Simulation summary

aluminum nitride (AlN) [P6₃mc, hexagonal], N-site O at a c-type TSD, Burgers vector [0001], line along [0001], lowest core structure found, one defect per 10.0 Å of line by DFT (r2SCAN) => shortest interatomic distance to O at the core in charge state +1 1.73 Å, net atomic charge of O at the dislocation core from Löwdin population analysis, charge state +1 -0.82 e, core-centre distance of the minimum-energy site, charge +1 0.9 Å, ΔV/V (Voronoi) of its most favorable site in the clean core (q = +1) 4.0 %